DFT (PBEsol) predicts that TaN in #189 (+3% isotropic strain within the (0001) plane) has a strain energy of 41.89 meV per atom and an average in-plane normal stress (+ tensile, − compressive) of 19.25 GPa.
AM05 gives GaAl<sub>6</sub>SbAs<sub>6</sub> in #8 a cell volume per atom of 24.1 A^3/atom.
Tersoff (force field) predicts that wurtzite ZnO in #186 (ε_[11-20] = -1%, uniaxial) has a strain energy of 0.606 meV per atom and a uniaxial stress (+ tensile, − compressive) of -1.720 GPa.
DFT (PBEsol) predicts that ZrZn<sub>3</sub> in #225 (remark: doubtful: it includes the strain energy of another functional's geometry) has a formation enthalpy of -0.16 eV per atom.
r2SCAN meta-GGA predicts that a nanosheet of WSe<sub>2</sub> has an EA of 3.69 eV.
r2SCAN meta-GGA gives PtPdTe<sub>2</sub>Se<sub>2</sub> in #6 (external pressure of 0.5 GPa) a D(E) averaged from about 0.2 eV below to about 0.2 eV above E<sub>F</sub> of 0.381 states/eV per atom.
r2SCAN meta-GGA predicts that CdAs in #61 has a cell volume per atom of 24.0 A^3/atom.
r2SCAN meta-GGA gives Mg5ZnO6 in P31m (+3% biaxial strain in the (10-10) plane) a cell parameter along the c axis of 5.234 Å, a D<sub>calc</sub> of 3.220 g/cm3, a mean NN distance of 1.983 Å, a shortest Mg–neighbor distance in the first coordination shell of 1.978 Å, a distance from magnesium to the furthest atom in its first coordination sphere of 2.006 Å and a perpendicular strain ε<sub>⊥</sub> along the (10-10) normal of -2.644 %.
DFT (PBEsol) gives CuO<sub>2</sub> in #227 (-2% isotropic strain within the (001) plane) a net spin moment of 0.00 μ_B/atom.
DFT (PBEsol) predicts that LiZrPt2 in Fm-3m (at 6 GPa) has a minimum optical phonon frequency ω<sub>min</sub> at the Γ point (imaginary modes negative) of 104.5 cm^-1.
AM05 predicts that ordered Sn<sub>0.5</sub>Si<sub>0.5</sub>O<sub>2</sub> in #216 (remark: without LO-TO splitting) has a highest phonon wavenumber at q = 0 (without LO–TO splitting) of 1055 cm^-1.
PBE+U gives K<sub>2</sub>MnSe<sub>2</sub>O<sub>6</sub> in #166 a formation enthalpy of -1.77 eV per atom.
DFT-LDA gives a nanosheet of MoTe<sub>2</sub> (uniaxial strain of -1.6% in the sheet plane, transverse to the shortest primitive vector) an EA of 3.86 eV.
DFT (PBEsol) predicts that Fe<sub>3</sub>CoPt<sub>4</sub> in #12 has a net spin moment of 1.54 μ_B/atom.
DFT (PBEsol) predicts that HfNb3 in P2/m has an a-axis lattice constant of 2.921 Å, a unit-cell edge length b of 4.617 Å, a cell parameter along the c axis of 5.534 Å, a D<sub>calc</sub> of 10.35 g/cm3, a mean NN distance of 2.818 Å and an angle between the a and c axes of the conventional cell of 100.6 deg.
r2SCAN meta-GGA gives TaWC2 in P4/mmm an elastic stiffness c13 of 168.3 GPa, an elastic stiffness c33 of 754.8 GPa and an elastic stiffness c44 of 170.4 GPa.